Simulation summary

| Formula | Symmetry | Case | Theory | Remark | Relative energy taking the C2 atomic ordering with 48% unlike-species pairs as zero [meV/atom] |
|---|---|---|---|---|---|
| In7P5As2 | C2 | C2 chemical order, 52% hetero-pairs | GGA-PBE | doubtful: it includes the strain energy of another functional's geometry | -0.398 |